- Ga8Se7S [P1], neutral H interstitial, 32-atom cell: PBE+D3 theoretical gap between filled and empty levels 0.000 eV
- 4H-silver(0001) [#194], 7.3 Å thick: PET-OMAD-S (machine-learned potential) surface energy 1.0 J/m2; vs measured: Ag (Fm-3m): mean surface energy = 1.13 J/m² (solid-vapor interface)